DFT results

DFT (LDA) predicts that Rh5Nb (space group Cmmm, No. 65) has a density of states within about 0.2 eV of the Fermi energy of 0.830 states/eV per atom.